Na6ZnGe2 in C2/m / r²SCAN / mean distance from the Ge site to its first shell of neighbours: 2.385 Å
Ge4NF4Cl in Cm / rVV10 / mean distance from the Ge site to its first shell of neighbours: 2.036 Å
ZnGeN2 in P3m1, at the lattice parameters of ZnSiN2 / PBEsol (remark: doubtful) / mean distance from the Ge site to its first shell of neighbours: 1.760 Å
Ge2N2O in Cc / PBE / mean distance from the Ge site to its first shell of neighbours: 1.999 Å